| Formula | Symmetry | System | Method | Remark | Result |
|---|---|---|---|---|---|
| Ni2TlSe2 | I4/mmm | (101) surface, 7.3 Å film | rVV10 | - | density of states within about 0.2 eV of the Fermi energy 0.950 states/eV per atom |
| RbSrCl2Br | P4/mbm | (101) surface plane, d_slab = 7.0 Å | r²SCAN | doubtful: the cells may differ in a second way, such as a distortion that only some of them made, so their differences needn't come from the stated change | electron affinity 1.2 eV |